- Cr1 O2 Sr1 (P4/mmm, No. 123), cell parameters taken from SrCuO$_{2}$: LDA computed electronic band gap 0.00 eV
- F6 K1 U1 (R$\bar{3}$, No. 148): SevenNet-0 (machine-learned potential) lowest zone-center optical phonon frequency (negative if imaginary) 49.83 cm⁻¹
- Sc2FeCo3 (R-3m): GGA-PBEsol single-crystal elastic constant C13 60.95 GPa, single-crystal elastic constant C33 211.4 GPa, single-crystal elastic constant C44 53.31 GPa, largest atomic spin magnetic moment 1.948 μB, polycrystalline Poisson's ratio ν (Hill average) 0.272, polycrystalline longitudinal elastic wave velocity v$_{l}$ 5.344 km/s
- C$_{6}$H$_{6}$N$_{2}$O$_{4}$S (Cc, No. 9), under 1.5 GPa pressure: HSE06+D3 computed electronic band gap 3.76 eV